At the HSE06+D3 level, a free-standing 2D crystal of B₂S₂O₉ (C2, no. 5) (2 layers) shows a cleavage energy of 0.17 J/m2.
At the HISS level, InLa₃Ge(110) (Fmmm, no. 69) (8.7 Å film) shows a work function of 3.06 eV.
According to PBEsol, CrCoAs₂(010) (Pmn2₁, no. 31) (10.7 Å film) has a mean distance to the nearest neighbour of 2.371 Å, a distance between the film's outermost nuclei of 9.956 Å and a shortest distance between two atoms of 2.321 Å.
According to r2SCAN, a neutral Sn_Ti center in Zr₃TiC₂Sn₂ (P3m1, no. 156) (32-atom cell) has a mean outward shift of the defect site's first shell of neighbours of 0.092 Å and a largest shift of a host atom of 0.114 Å.
According to r²SCAN+SOC, Zn₃Pt₂Pd₂Mn (Pmmm, no. 47) has a density of states within about 0.4 eV of the Fermi level of 0.235 states/eV per atom, a largest spin moment on one atom of 4.127 μB and a largest orbital moment on one atom, in size of 0.028 μB.
At the PBEsol level, the (010) surface of SrSO3 (P21/m) (5.3 Å film) shows a calculated smallest direct gap of 4.537 eV.
According to PBEsol, SnGe₂(001) (Imma, no. 74) (12.0 Å film, hydrogen-capped) has a density of states within about 0.2 eV of the Fermi level of 0.038 states/eV per atom.
According to HSE06, a Mg_In center (site 3 of 5) in Al₂In₅P₇ (P1, no. 1) (1 in 10) has a calculated widest gap near the Fermi level of 1.937 eV and a calculated gap between filled and empty levels of 0.000 eV.
At the DSH level, LaYO3 (R-3) shows a calculated band gap of 6.55 eV.
At the PET-OMat-S+D3(BJ) (machine-learned potential) level, the (100) surface of Be2SnSiP4 (I-4) (10.5 Å film) shows a surface energy of 1.35 J/m2.
At the r2SCAN level, a Hg_Zn center in ZnCaBaS₃ (Cmcm, no. 63) (1 in 6) shows a lattice constant a of 4.103 Å, a lattice constant b of 13.71 Å, a lattice constant c of 10.62 Å, a mean distance from the doped site to its 4 nearest neighbours of 2.562 Å and a change in volume per atom of 0.976 %.
At the HSE06 level, AlAu₄(001) (I4/m, no. 87) (9.5 Å film) shows a density of states within about 0.2 eV of the Fermi level of 0.281 states/eV per atom.